Simulation summary

| compound | case | functional | remark | result |
|---|---|---|---|---|
| F-terminated monoclinic HfO$_{2}$(001) (7.6 bridging F/nm²) | surface Hf atom (bonded to 4 O and 2 F, and to Cl of the adsorbate; 1.0 Å below the adsorbate-free surface's top heavy atom) beside intact adsorbed TiCl4, adsorbed at an areal density of 0.95/nm² | r2SCAN on r2SCAN+rVV10 geometries | one of several forms of this termination; the surface is metastable, as it has a lower form | Bader charge of Hf (ground state) 2.65 e; Bader charge of Hf (with the core hole, counting its charge) 2.80 e |
| metal-insulator-metal stack (monoclinic HfO$_{2}$(010), Mo(110) electrodes, O excess of 5.6 atoms/nm²) | Hf atom (bonded to 7 O at 1.97 to 2.34 Å; bonded to the added O; 2.8 Å into the monoclinic HfO2(010) from the electrode's outer plane) at interstitial O (3.8 Å into the monoclinic HfO2(010) from the electrode's outer plane) in a stack | r2SCAN | one small model of the interface; includes a wider rearrangement of the stack; atoms move off their sites | Bader charge of Hf (ground state) 2.69 e; gain of electrons on the atom with a core hole (in the bands within about 1 eV of the Fermi level) 0.39 |
| substitutional Hf on the Ru site in amorphous Ru$_{70}$Ta$_{30}$ | averaged over sites | r2SCAN | a learned potential made the glass | Bader charge of Hf 1.41 e; Bader volume of Hf 12.6 Å³; magnetic moment of Hf 0 μB; distance from Hf to its nearest atom 2.57 Å |
| interstitial Hf in amorphous Ta$_{50}$N$_{32}$O$_{18}$ | inserted into the largest voids, then relaxed, average over sites | r2SCAN | a learned potential made the glass | Bader charge of Hf (at the easiest hop's saddle) 2.31 e; Bader volume of Hf (at the easiest hop's saddle) 12.0 Å³; magnetic moment of Hf (at the easiest hop's saddle) 0 μB; distance from Hf to its nearest atom (at the easiest hop's saddle) 2.02 Å |